single HF molecule on a suspended graphene membrane with a nanopore left by one missing six-membered ring and 6 oxygen atoms replacing the rim carbons
functional: rev-vdW-DF2 on r²SCAN+rVV10 geometries
remark: r2SCAN+rVV10 missed its lab check on the few such cases measured; partly strain, at r2SCAN+rVV10's lattice constant
translocation barrier measured from the physisorption minimum: 0.18 eV